First-principles data

| Crystal | Space group | experiment | Functional | Computed energy gap [eV] |
|---|---|---|---|---|
| MoAcBO6 | P2_1 | - | r²SCAN+rVV10 | 4.26 |
| hafnium nickel arsenide Hf6NiAs2 | P-62m | - | r2SCAN meta-GGA | 0.00 |
| RuPtP2S2 | P2_1 | - | GGA-PBE | 0.80 |
| niobium sulfide Nb2S9 | C2 | - | HSEsol | 2.14 |
| FeAlO4H2 | Pm | - | r²SCAN+rVV10 | 1.87 |
| ordered ZnSiAs0.5P1.5 | C2 | - | r²SCANh | 1.96 |
| Sc-Pt-Au compound ScPtAu | I4mm | - | r2SCAN meta-GGA | 0.00 |
| ordered Mg0.25Cd0.25Zn0.5Te | I-4 | - | HSE06 hybrid DFT | 2.32 |
| Na2GeN2 | Ibam | - | HSE06 hybrid DFT | 2.72 |
| silver copper vanadium fluoride AgCuVF8 | P-1 | - | r²SCAN+U | 0.58 |
| lithium iron vanadium oxide Li3FeVO5 | Cm | - | r2SCAN meta-GGA | 0.70 |
| V3CN | P1 | - | r2SCAN meta-GGA | 0.00 |
| CdLi2SiS4 | Pmn2_1 | band gap 3.76 eV (orthorhombic) | HSE06 hybrid DFT | 3.85 |
| Ba3P4O13 | P-1 | - | GGA-PBE | 4.76 |
| sodium calcium lutetium fluoride NaCaLuF6 | P3 | - | DD-RSH-CAM with spin-orbit coupling | 13.39 |
| KAu3(CN)4 | R-3m | - | r2SCAN meta-GGA | 2.44 |